First-principles data

At the r2SCAN+rVV10 level, the (101) surface of V2O5 in C2/m shows a surface energy per unit area of 0.2 J m⁻². At the GW (G0W0@r2SCAN) level, Al17O21N3 in P1, #1 shows a calculated band gap of 7.3 eV.